First-principles data

* HfZrRuPtSnTe (space group Pmm2, No. 25): r2SCAN bulk modulus 145 GPa
* BaHg2As2 (space group I41/amd): r2SCAN bulk modulus 28 GPa
* Cu3Ag3Sn4Si6P12 (space group R3m): r2SCAN bulk modulus 77 GPa
* ThIr$_{3}$B$_{2}$ (thorium iridium boride) (space group P6/mmm, No. 191): r2SCAN bulk modulus 269 GPa
* Lu$_{5}$YN$_{4}$ (lutetium yttrium nitride) (space group P$\bar{3}$m1, No. 164): r2SCAN bulk modulus 113 GPa
* Hf$_{2}$GeSiTe$_{2}$ (space group Pccm, No. 49): r2SCAN bulk modulus 41 GPa
* 2H-WTe2 (space group P63/mmc): r2SCAN+rVV10 bulk modulus 37 GPa
* K$_{4}$Cu$_{3}$O$_{2}$(BO$_{3}$) (space group Pmmn, No. 59): r2SCAN+U bulk modulus 33 GPa